Computed values

Calculations on Cs2Na2SIBr in I4mm with r²SCAN yield an E_form of -1.60 eV atom⁻¹.
With optB88-vdW, we obtain for orthorhombic ordered Ga0.6In0.4P0.8Sb0.2 in Imm2 (remark: doubtful: it includes the strain energy of another functional's geometry) an E_form of -0.24 eV atom⁻¹.
Calculations on monoclinic HfNb2TaC4 in P2/m with DFT-LDA yield an E_form of -0.77 eV atom⁻¹.
With HSE, we obtain for rhombohedral BiAlO3 (remark: doubtful: it includes the strain energy of another functional's geometry) an E_form of -2.13 eV atom⁻¹.